DFT results

| Formula | System | Theory | Remark | Core-level C 1s binding-energy shift (relative to C bonded to 3 H and N in gaseous SiMe2(NMe2)2) [eV] |
|---|---|---|---|---|
| (101) face of alpha-cristobalite SiO$_{2}$ carrying 4.9 hydroxyls per square nanometre as single silanols | C atom (in C4H11NSi; bonded to 2 H and N) of the adsorbed product of the step O-SiMe2(NMe2)* + H → O-SiMe2(NMeCH2)* + H2 (earlier: SiMe2(NMe2)2 binds at O-H and loses NMe2 as HNMe2), coverage 0.61 per nm² | HSE06 ΔSCF on r2SCAN+rVV10 geometries | not checked against measurements; the product may have lower forms; about the mean of a spin-split line | -0.40 |